clean Mo(110) surface versus an a-SiO2 surface with 4.1 OH groups per nm², initial uptake of MoCl5 after the inhibitor 1-octanethiol (100 Pa; a full layer wherever it stays), under 10 Pa of precursor by transition-state theory on optB88-vdW//r2SCAN+rVV10 (no better than guessing on published processes) (remark: r2SCAN+rVV10 missed its lab check on sticking probabilities; first steps on ideal surfaces, not a film's selectivity; one patch of a glass that a learned potential made; the slab has a lower form; this approach missed its lab check on selectivity; uptake on Mo(110) is rough; uptake on SiO2 may be too low) → log10 of the ratio of the uptake rate on Mo(110) to that on SiO2 at 250 °C -26.4, log10 of the ratio of the uptake rate on Mo(110) to that on SiO2 at 400 °C -21.2, log10 of the ratio of the uptake rate on Mo(110) to that on SiO2 at 550 °C -17.4